First-principles data

Task: estimate the HSE06 result for CrNi2Ag (P4/mmm) (at 5 GPa).
Answer: computed band gap 0.0 eV